Within rev-vdW-DF2, SiH2Cl adsorbed on Si-terminated CoSi2(111) precovered with 3.4 (EtCp) per nm² (1.49 nm² cell) (remark: the layer has a lower arrangement that the search missed) is found to have an adsorbate net charge from Bader charge analysis of -0.18 e, a Δφ on adsorption of 0.37 eV and a maximum harmonic vibrational wavenumber of the adsorbate of 2213 cm^-1.